{"compound": "reaction Mo((CH3)3CN)2(N(CH3)2)2* → Mo(CH3C(CH2)(CH3)N)((CH3)3CN)(N(CH3)2)2* + H* on Mo(110) precovered with 9.1 O per nm²", "system": "1.75 nm² surface supercell", "method": "harmonic transition-state theory on RPBE//rev-vdW-DF2", "remark": "the layer rearranges into a higher form than its reference, and a lower one may exist; may be too fast, as any rise to the separated fragments isn't counted; the reactant is unbound in this method, so this means little", "log10 of the forward rate constant in s⁻¹ (200 °C)": -1.4, "log10 of the forward rate constant in s⁻¹ (300 °C)": 1.1, "log10 of the forward rate constant in s⁻¹ (400 °C)": 2.9}
{"compound": "the reaction Si(CH3)2(OC(CH3)(CHC(CH3)(O)))* → Si(CH3)(OC(CH3)(CHC(CH3)(O)))* + CH3* on Ru(0001)", "method": "harmonic transition-state theory on RPBE//rev-vdW-DF2", "log10 of the forward rate constant in s⁻¹ (200 °C)": 10.0, "log10 of the forward rate constant in s⁻¹ (300 °C)": 10.5, "log10 of the forward rate constant in s⁻¹ (400 °C)": 10.9, "log10 of the backward rate constant in s⁻¹ (300 °C, per site at unit coverages)": 6.5}